formula & symmetry & theory & remark & result \\
\hline
Al$_{2}$NPSn$_{6}$ & C2/m & PET-OMat-S (machine-learned potential) & without LO-TO splitting & top zone-centre optical mode 215 cm-1 \\
Ba3SiO & Imma & r²SCAN & - & mean atomic volume 31 Å^3/atom \\
WCr10 & C2/m & PET-OMat-S (machine-learned potential) & - & lowest optical-branch frequency at the BZ center (negative for an imaginary mode) 102.7 cm-1 \\
sodium monouranate & Cmmm & GAM & without LO-TO splitting & top zone-centre optical mode 668 cm-1 \\